Computed values

Rb2MnCl5Br [No. 107]
functional: SCAN+rVV10
conduction-band effective mass: 0.96 m_0

In4Al4NAs7 [No. 160], at 3 GPa
functional: MACE-MPA-0+D3(BJ) (machine-learned potential)
lowest zone-center optical phonon frequency (negative if imaginary): 21.43 cm-1

AgY2Sc [No. 123], on the lattice of MgY2Sc
functional: MS-B86bl
DOS near EF (about ±0.2 eV): 1.748 states/eV per atom
Fermi velocity averaged over the Fermi surface: 2.030 10⁵ m/s

Ti2Ru4IrAl3 [No. 99]
functional: r2SCAN+rVV10
mean atomic volume: 13.7 Å³/atom